* reaction Co(Cp)* → Co(cyclo[CCHCHCHCH])* + H* on Co/Si-terminated CoSi(100) precovered with 13.7 Si per nm², 1.17 nm² of surface per periodic cell: optB88-vdW//rev-vdW-DF2 (remark: the same calculation in rev-vdW-DF2 missed its lab check on clean surfaces' barriers; the surface itself rearranges) reverse barrier height, Eb,rev, from products at infinite separation on the surface 2.26 eV, change in transition-state energy from the clean surface, with both energies relative to the gas 1.22 eV
* the reaction H2* → 2 H* on Rh(111) precovered with 2.5 (EtCp) per nm², 1.57 nm² cell: RPBE//rev-vdW-DF2 reverse barrier height, Eb,rev, from products at infinite separation on the surface 0.74 eV, ETS − E(gas-phase reactant) 0.31 eV
* the reaction Ti(N(CH3)2)4* → Ti(N(CH3)2)3* + N(CH3)2* on Si-terminated C54-TiSi2(111) precovered with 8.8 Si per nm², 1.82 nm² cell: RPBE//rev-vdW-DF2 (remark: the surface itself rearranges; the barrier may be far too high, as the path may not begin at the reactant's lowest pose; the search may have missed a lower arrangement of the layer; DFT didn't follow the whole path) reverse barrier height, Eb,rev, from products at infinite separation on the surface 0.80 eV
* the reaction H2* → 2 H* on Mo(110) precovered with 10.7 O per nm², 1.12 nm² cell: r2SCAN+rVV10//rev-vdW-DF2 (remark: the same calculation in rev-vdW-DF2 missed its lab check on clean surfaces' barriers; the layer rearranges into a lower form than its reference; the layer has a lower arrangement that the search missed) reverse barrier height, Eb,rev, from products at infinite separation on the surface 0.91 eV
* splitting of CH3* into CH2* and H* on the (111) face of iridium already carrying 7.8 CH3 per square nanometer, 1.03 nm² of surface per periodic cell: rev-vdW-DF2 (remark: this method missed its lab check on clean surfaces' barriers; the layer rearranges into a higher form than its reference, and a lower one may exist; an adsorbed state may be short-lived) reverse barrier height, Eb,rev, from products at infinite separation on the surface 0.30 eV
* the reaction RuOF* → RuO* + F* on Ru(0001) precovered with 23.6 B per nm², 1.02 nm² cell: rev-vdW-DF2 (remark: this method missed its lab check on clean surfaces' barriers; the surface itself rearranges; the layer rearranges into a lower form than its reference; the layer has a lower arrangement that the search missed; the search may have missed a lower arrangement of the layer; only an estimate, as no saddle converged) reverse barrier height, Eb,rev, from products at infinite separation on the surface 0.82 eV
* the reaction SiCl4* → SiCl3* + Cl* on Si-terminated tetragonal MoSi2(112) precovered with 12.1 O per nm², 1.24 nm² cell: r2SCAN+rVV10//rev-vdW-DF2 (remark: the same calculation in rev-vdW-DF2 missed its lab check on clean surfaces' barriers; the surface itself rearranges; the layer rearranges into a lower form than its reference; the layer has a lower arrangement that the search missed; may include a further rebuilding of the surface) reverse barrier height, Eb,rev, from products at infinite separation on the surface 1.81 eV